Calculated properties

Task: estimate the r²SCAN result for NiPd2Zn3 (P-3m1, no. 164).
Answer: CIELAB lightness L* 80, colour parameter a* -2, b* (CIELAB color) 3 and CIE 1976 a,b chroma 4

Task: estimate the r²SCAN+rVV10 result for MgZrSb2 (P-3m1, no. 164).
Answer: CIELAB lightness L* 68, colour parameter a* 2, b* (CIELAB color) 0.00 and CIE 1976 a,b chroma 2

Q: What does r²SCAN give for Y3Ag2Al9 (Immm)?
A: The CIELAB lightness L* is 82, the colour parameter a* is 1, the b* (CIELAB color) is 0.00 and the CIE 1976 a,b chroma is 1.

Q: What does r²SCAN+rVV10 give for Y6Sb2Te3S (C2/m, no. 12)?
A: The CIELAB lightness L* is 58, the colour parameter a* is 1, the b* (CIELAB color) is -6 and the CIE 1976 a,b chroma is 6.

Q: What does r²SCAN give for Ho3Cu4Ge4 (Immm)?
A: The CIELAB lightness L* is 73, the colour parameter a* is 4, the b* (CIELAB color) is -2 and the CIE 1976 a,b chroma is 4.

Q: What does r²SCAN give for HfCo3B (Pm-3m, no. 221)?
A: The CIELAB lightness L* is 77, the colour parameter a* is -2, the b* (CIELAB color) is 1 and the CIE 1976 a,b chroma is 2.

Task: estimate the r²SCAN result for MgGa3 (I4/mmm, no. 139).
Answer: CIELAB lightness L* 95, colour parameter a* 0.00, b* (CIELAB color) 0.00 and CIE 1976 a,b chroma 0.00

Task: estimate the r²SCAN result for TaNb3Mo (Cm, no. 8).
Answer: CIELAB lightness L* 81, colour parameter a* 0.00, b* (CIELAB color) 1 and CIE 1976 a,b chroma 1

Q: What does r²SCAN give for Hf4RhIn (P4/mmm, no. 123)?
A: The CIELAB lightness L* is 79, the colour parameter a* is 1, the b* (CIELAB color) is 1 and the CIE 1976 a,b chroma is 2.

Q: What does r²SCAN give for La3Ge2Cl (Immm, no. 71)?
A: The CIELAB lightness L* is 67, the colour parameter a* is -1, the b* (CIELAB color) is -3 and the CIE 1976 a,b chroma is 3.

Task: estimate the r²SCAN+rVV10 result for Ni2SnTe3 (P-3m1, no. 164).
Answer: CIELAB lightness L* 82, colour parameter a* 1, b* (CIELAB color) 5 and CIE 1976 a,b chroma 5

Q: What does r²SCAN give for Fe (Fd-3m, no. 227)?
A: The CIELAB lightness L* is 81, the colour parameter a* is 4, the b* (CIELAB color) is 11 and the CIE 1976 a,b chroma is 12.

Q: What does r²SCAN give for CaLaZn2Ga2 (P-3m1, no. 164)?
A: The CIELAB lightness L* is 79, the colour parameter a* is 1, the b* (CIELAB color) is 7 and the CIE 1976 a,b chroma is 7.

Q: What does r²SCAN give for Ca2Ga3 (Fdd2, no. 43)?
A: The CIELAB lightness L* is 84, the colour parameter a* is -4, the b* (CIELAB color) is 6 and the CIE 1976 a,b chroma is 7.

Task: estimate the r²SCAN result for CaIrZn11 (C2/m, no. 12).
Answer: CIELAB lightness L* 84, colour parameter a* 2, b* (CIELAB color) 4 and CIE 1976 a,b chroma 4

Q: What does r²SCAN+rVV10 give for In5P3Te3 (Pmm2, no. 25)?
A: The CIELAB lightness L* is 66, the colour parameter a* is -2, the b* (CIELAB color) is -2 and the CIE 1976 a,b chroma is 3.